| Compound | Space group | System | Method | Remark | Result |
|---|---|---|---|---|---|
| rhombohedral BaAgCl₆ | R3̄m, No. 166 | - | PBEsol | without LO-TO splitting | highest zone-center phonon 257 cm⁻¹ |
| TiSe3 | P21/m | - | vdW-DF3-opt2 | doubtful: it includes the strain energy of another functional's geometry | formation energy -0.86 eV per atom |
| cubic IrPdCuAl | F4̄3m, No. 216 | under uniaxial strain of -0.5% in the [110] direction | r2SCAN | - | density 12.14 g/cm³; mean distance to the nearest neighbour 2.581 Å; shortest distance from Cu to its first shell of neighbours 2.582 Å; longest distance from Cu to its first shell of neighbours 2.589 Å; mean transverse strain 0.169 % |
| cubic ScAgCuIn | F4̄3m, No. 216 | under biaxial strain of +1% in the (001) plane | PBEsol | without LO-TO splitting | highest zone-center phonon 217 cm⁻¹ |
| Ca3Li2Al | P4/mmm | - | BEEF-vdW | - | density of states within about 0.2 eV of the Fermi level 0.771 states/eV per atom |
| Hf2ZnNi3Al2 | P-4m2 | - | PBEsol | - | elastic constant C33 201.4 GPa; elastic constant C44 70.18 GPa; Poisson's ratio (Hill average) 0.359; longitudinal speed of sound in a polycrystal 4.837 km/s; transverse speed of sound in a polycrystal 2.268 km/s; elastic Debye temperature 314.6 K |
| hexagonal YPt₆B₂ | P6/mmm, No. 191 | fixed CaPt₆B₂ cell | PBEsol | - | resistivity from phonons at 300 K (in the basal plane) 9.436 μΩ cm; resistivity from phonons at 300 K (along c) 6.895 μΩ cm; electron-phonon coupling constant λ 0.231; electrons' mean free path at 300 K 16.31 nm |
| rhombohedral Ba₂CuSi | R3m, No. 160 | - | PBEsol | - | density of states within about 0.2 eV of the Fermi level 0.764 states/eV per atom; mean Fermi velocity 3.148 10⁵ m/s; shear modulus (Hill average) 6.11 GPa; Young's modulus (Hill average) 16.00 GPa; elastic constant C11 34.74 GPa; elastic constant C12 1.88 GPa |
| tetragonal ZnPt₅P | P4/mmm, No. 123 | - | HSE06 | - | lowest optical phonon at the zone centre (negative if imaginary) 62.34 cm⁻¹ |
| tetragonal CaIrGe₃ | I4mm, No. 107 | - | HSE06 | doubtful: it includes the strain energy of another functional's geometry | formation energy -0.54 eV per atom |
| trigonal Al₆P₂AsSb₃ | P3m1, No. 156 | - | PET-OMat-S (machine-learned potential) | - | volume 25.8 Å³ per atom |
| cubic RuZnGaAl | F4̄3m, No. 216 | - | PBEsol | doubtful: the cell is unstable against strain in DFT | elastic constant C11 104.9 GPa; elastic constant C12 177.9 GPa; elastic constant C44 65.21 GPa |